Calculated properties

r²SCAN gives Mn2Co2Ir2GaAl (P-4m2) a magnitude of the spin contribution to the manganese magnetic moment in the presence of SOC of 3.55 μ_B and a magnitude of the spin contribution to the cobalt magnetic moment in the presence of SOC of 1.48 μ_B.
r²SCAN predicts that LiYb2IrO6 (P21/c) has a magnitude of the spin contribution to the ytterbium magnetic moment in the presence of SOC of 0.75 μ_B, a magnitude of the spin contribution to the iridium magnetic moment in the presence of SOC of 0.77 μ_B and a magnitude of the spin contribution to the oxygen magnetic moment in the presence of SOC of 0.11 μ_B.
r²SCAN predicts that UTeS (Pnma) has a magnitude of the spin contribution to the uranium magnetic moment in the presence of SOC of 1.87 μ_B.
r²SCAN predicts that Ba3CrNp2O9 (P-3m1) has a magnitude of the spin contribution to the chromium magnetic moment in the presence of SOC of 2.40 μ_B and a total spin moment M_spin with spin–orbit coupling (SOC) of 1.72 μB per formula unit.
r2SCAN+U predicts that Pu2F5 (C2/c) has a magnitude of the spin contribution to the plutonium magnetic moment in the presence of SOC of 4.68 μ_B.
r²SCAN predicts that Co2PdPt9 (P4/mmm) has a magnitude of the spin contribution to the cobalt magnetic moment in the presence of SOC of 2.29 μ_B, a magnitude of the spin contribution to the platinum magnetic moment in the presence of SOC of 0.21 μ_B and a total spin moment M_spin with spin–orbit coupling (SOC) of 6.35 μB per formula unit.
r2SCAN+U gives La2CrSbO7 (Imma) a magnitude of the spin contribution to the chromium magnetic moment in the presence of SOC of 2.53 μ_B and a total spin moment M_spin with spin–orbit coupling (SOC) of 3.00 μB per formula unit.
r2SCAN+U gives YbFeF6 (R-3) a magnitude of the spin contribution to the ytterbium magnetic moment in the presence of SOC of 0.82 μ_B, a magnitude of the spin contribution to the iron magnetic moment in the presence of SOC of 4.11 μ_B and a total spin moment M_spin with spin–orbit coupling (SOC) of 4.12 μB per formula unit.